First-principles data

Zr6CoSi2 (space group P-62m) by r2SCAN meta-GGA -> bandwidth of hyperbolic dispersion 0.00 eV, avg. Im ε_inter for λ from 800 to 2500 nm 40
CaScBi (space group P4/nmm) by r²SCAN+rVV10 -> largest sphere-integrated spin magnetisation 0.65 μ_B
RbSr2NbO5 (space group Immm) by r²SCAN shifted to the HSE06 gap -> direct-transition absorption onset at α = 1 × 10⁴ cm⁻¹ 4.86 eV, calculated absorption threshold measured from the band-gap energy 0.53 eV, direct-transition absorption onset at α = 10 × 10⁴ cm⁻¹ 5.15 eV, direct absorption coefficient at 589 nm 0.00 per μm, maximum theoretical PV efficiency for a 0.5-micrometer-thick absorber (direct absorption only) 0.0 %
spinel Y2MgTe4 by r²SCAN+rVV10 -> electron effective mass m* 0.35 m₀
HfPdAgIn (space group F-43m) by r2SCAN meta-GGA -> compression modulus 141 GPa
PuCu2 (space group Imma) by r2SCAN meta-GGA -> C11 154 GPa, C12 51.3 GPa, C13 74.7 GPa, C22 98.7 GPa, C23 65.3 GPa, C33 132 GPa
La2Au2Bi (space group P4/mbm) by r²SCAN+rVV10 -> real part ε_1 of the complex permittivity for 633 nm light -4.2, imaginary part of the relative permittivity at 633 nm 18
K3LiPa2Se6 (space group C2/m) by r²SCAN+rVV10 -> absolute value of the spin moment μ_S at the Pa site (SOC included) 0.89 μ_B